Formula	Case	Functional	Result
gaseous W(C2H4)(CO)4⁻	doublet, anion of: tetracarbonyl(ethylene)tungsten	ωB97X-D3(BJ)	shortest W-C distance (center to ligand) 1.958 Å; longest W-C distance (center to ligand) 2.318 Å; smallest C-W-C angle 90 degrees; largest C-W-C angle 173 degrees; smallest C-W-C2H4 angle 89 degrees; largest C-W-C2H4 angle 168 degrees
gaseous W(CO)4(PH3)⁺	doublet, cation of: tetracarbonyl(phosphine)tungsten	ωB97X-D3(BJ)	shortest W-C distance (center to ligand) 1.992 Å; longest W-C distance (center to ligand) 2.092 Å; W-P distance 2.516 Å; smallest C-W-C angle 87 degrees; largest C-W-C angle 178 degrees; smallest C-W-P angle 87 degrees
gaseous W(CO)4(N2)	name: tetracarbonyl(dinitrogen)tungsten	ωB97X-D3(BJ)	shortest W-C distance (center to ligand) 1.936 Å; longest W-C distance (center to ligand) 2.054 Å; W-N distance (center to ligand) 2.155 Å; smallest C-W-C angle 88 degrees; largest C-W-C angle 174 degrees; smallest C-W-N angle 92 degrees
gaseous W(CO)4(SMe2)⁻	doublet, anion of: tetracarbonyl(dimethyl sulfide)tungsten	ωB97X-D3(BJ)	shortest W-C distance (center to ligand) 1.932 Å; longest W-C distance (center to ligand) 2.027 Å; W-S distance 2.507 Å; smallest C-W-C angle 90 degrees; largest C-W-C angle 162 degrees; smallest C-W-S angle 89 degrees
gaseous W(CO)3⁺	doublet, cation of: tricarbonyltungsten	ωB97X-D3(BJ)	shortest W-C distance (center to ligand) 1.959 Å; longest W-C distance (center to ligand) 1.981 Å; smallest C-W-C angle 82 degrees; largest C-W-C angle 94 degrees
gaseous W(C2H4)(CO)5	name: pentacarbonyl(ethylene)tungsten	ωB97X-D3(BJ)	shortest W-C distance (center to ligand) 2.026 Å; longest W-C distance (center to ligand) 2.374 Å; smallest C-W-C angle 86 degrees; largest C-W-C angle 176 degrees; smallest C-W-C2H4 angle 88 degrees; largest C-W-C2H4 angle 180 degrees